Calculations on the (001) surface of FeB-type MnB in Pnma (8.1 Å film) with DFT-r2SCAN (remark: doubtful: it includes the strain energy of another functional's geometry) yield a surface energy of 3.47 J/m².

With DFT-PBEsol, we obtain for the (001) surface of Ti2CN in Pmmn (6.0 Å film) a surface energy of 4.06 J/m².

Calculations on the (0001) face of hexagonal Mo3InTe3 in P63/m (9.1 Å thick) with PET-OMAD-S (machine-learned potential) yield a surface energy of 0.87 J/m².

With PBE+D3(BJ), we obtain for the (110) surface of Si2N2O in Cmc21 (14.0 Å film) (remark: doubtful: it includes the strain energy of another functional's geometry) a surface energy of 2.05 J/m².

Calculations on the (11-20) face of rhombohedral SnCdSeTe in R3m (6.5 Å thick) with DFT-PBE yield a surface energy of 0.13 J/m².

Calculations on the (110) face of full-Heusler TiCo2Sn (4.2 Å thick) with DFT-r2SCAN (remark: doubtful: it includes the strain energy of another functional's geometry) yield a surface energy of 1.91 J/m².

With DFT-PBE, we obtain for the (110) face of tetragonal stannic sulfide in I-42d (8.7 Å thick) a surface energy of 0.49 J/m².

With DFT-PBEsol, we obtain for the (100) surface of Pd2GeSi in Pmn21 (8.7 Å film) (remark: doubtful: it includes the strain energy of another functional's geometry) a surface energy of 1.39 J/m².

With DFT-PBEsol, we obtain for the (110) surface of Zn2SiO4 in I-42d (12.4 Å film) a surface energy of 1.00 J/m².

Calculations on the (11-20) face of hexagonal AuCu in P-6m2 (8.6 Å thick) with DFT-PBE yield a surface energy of 0.97 J/m².

With DFT-PBE, we obtain for the (100) face of tetragonal Ca2Au2Pb in P4/mbm (3.9 Å thick) a surface energy of 0.91 J/m².

Calculations on the (001) face of tetragonal iron trigallide in P42/mnm (9.9 Å thick) with DFT-PBEsol (remark: doubtful: it includes the strain energy of another functional's geometry) yield a surface energy of 1.97 J/m².

With DFT (LDA), we obtain for the (100) face of tetragonal SrSnP in P4/nmm (10.8 Å thick) (remark: doubtful: it includes the strain energy of another functional's geometry) a surface energy of 0.88 J/m².

Calculations on the (11-20) face of rhombohedral InAlPSb in R3m (10.7 Å thick) with revTPSS (remark: doubtful: it includes the strain energy of another functional's geometry) yield a surface energy of 0.55 J/m².

With rigid-ion Morse (force field), we obtain for the (0001) face of ilmenite-type zinc tin trioxide (14.3 Å thick) a surface energy of 0.87 J/m².

Calculations on the (100) surface of PdNiSi2 in Pmn21 (8.5 Å film) with MACE-MPA-0 (machine-learned potential) yield a surface energy of 1.54 J/m².

With DFT-PBEsol, we obtain for the (110) face of tetragonal MoGeSi in I4mm (6.9 Å thick) a surface energy of 2.16 J/m².

Calculations on the (100) surface of NaAlGe in P4/nmm (4.2 Å film) with MS2 (remark: doubtful: it includes the strain energy of another functional's geometry) yield a surface energy of 0.63 J/m².

With DFT-PBE, we obtain for the (11-20) face of rhombohedral InPbTe2 in R-3m (4.5 Å thick) a surface energy of 0.15 J/m².

Calculations on the (010) face of orthorhombic InGa2As3 in Imm2 (18.7 Å thick) with DFT-PBE yield a surface energy of 0.54 J/m².

Calculations on the (11-20) face of theta-tantalum(III) nitride (7.3 Å thick) with DFT-PBEsol yield a surface energy of 3.45 J/m².

With DFT-r2SCAN, we obtain for the (100) face of orthorhombic W2MoGe2Si4 in Fmm2 (6.9 Å thick) a surface energy of 2.18 J/m².

With PET-MAD-S 1.6 (machine-learned potential), we obtain for the (110) face of orthorhombic TiVSi4 in F222 (4.1 Å thick) a surface energy of 2.00 J/m².

With EAM (force field), we obtain for the (100) face of D023 zirconium trialuminide (4.0 Å thick) a surface energy of 1.09 J/m².